First-principles data

Formula	Symmetry	Theory	Electronic DOS at the Fermi energy [per eV per atom]
Y2Ni3RhP4	P-4m2	r²SCAN	0.37
InAuRuLa2	P21/m	r²SCAN	0.54
Mo3TaTi2	Cmmm	r²SCAN	1.53
Sn8PdSr2	P4/mmm	r²SCAN	0.36